1. SiF(CH3)2* on Pt(111): rev-vdW-DF2 smallest bond length between Si of the adsorbate and Pt of the surface 2.34 Å, length of the C–Si bond in the adsorbed state 1.87 Å, length of the Si–F bond in the adsorbed state 1.63 Å